{"compound": "MgZnSiO4", "space_group": "C2/m", "system": "neutral Zn-on-Mg antisite (site 1 of 2), 28-atom cell, from the pure elements", "method": "GGA-PBEsol", "defect formation energy [eV]": 2.99}
{"compound": "FePd2Au", "space_group": "P4/mmm", "system": "(110) surface, 5.9 Å film", "method": "PBEsol+DMFT", "largest lasting moment of a d shell in the paramagnet [μB]": 3.033, "largest instantaneous moment of a d shell [μB]": 3.129}